{"formula": "zinc-blende gallium nitride", "xc": "revPBE", "remark": "doubtful: it includes the strain energy of another functional's geometry", "E − EWZ [meV per atom]": 5.94}
{"formula": "aluminum nitride", "sg": "Fm3̄m", "xc": "WC", "E − EWZ [meV per atom]": 84.81}